Simulation summary

SevenNet-0 (machine-learned potential) run on Cr₂Rh₃Cu (P4/mmm) finished: G_Hill = 39.54 GPa, aggregate Young's modulus Y (VRH) = 111.9 GPa, elastic modulus C11 = 274.8 GPa, elastic modulus C12 = 167.3 GPa, elastic modulus C13 = 216.2 GPa, elastic modulus C33 = 234.7 GPa